Calculations on a Pd-on-Al substitution in Ni₂Al₃ (P3̄m1) (lowest-energy inequivalent site) with DFT-r2SCAN yield a partial charge on palladium from Bader analysis of -1.13 e, a Pd site moment, m(Pd) of 0 μ_B, a defect relaxation volume of 1.4 Å³, a minimum Pd-Ni distance of 2.54 angstrom and a minimum Pd-Al distance of 2.60 angstrom.

With DFT-r2SCAN, we obtain for interstitial Pd in Ti3SiC2 (P63/mmc) a partial charge on palladium from Bader analysis of -1.36 e, a Pd site moment, m(Pd) of 0 μ_B, a defect relaxation volume of 13.7 Å³, a minimum Pd-Si distance of 2.30 angstrom and a minimum Pd-Ti distance of 2.51 angstrom.